Computed values

Formula  Symmetry  Functional  Formation energy per atom [eV/atom]
MoSi3C4  P3m1  r²SCAN  -0.03